Computed values

Task: estimate the r2SCAN result for tetragonal In<sub>3</sub>U [I4/mmm, no. 139].
Answer: ΔH<sub>f</sub> -0.16 eV/atom
In the lab, In3U (AuCu3 type, Pm-3m) shows a formation enthalpy of -63.7 kJ/mol (298 K, dynamic differential calorimetry).

Task: estimate the optB86b-vdW result for monoclinic BiSbBr<sub>4</sub>Cl<sub>2</sub> [C2, no. 5].
Answer: ΔH<sub>f</sub> -0.80 eV/atom

Task: estimate the r²SCAN+rVV10 result for monoclinic AgRb<sub>2</sub>SbCl<sub>6</sub> [P2<sub>1</sub>/c, no. 14].
Answer: ΔH<sub>f</sub> -1.52 eV/atom

Task: estimate the r²SCAN+rVV10 result for orthorhombic AgCs<sub>2</sub>Br<sub>3</sub> [Pnma, no. 62].
Answer: ΔH<sub>f</sub> -1.52 eV/atom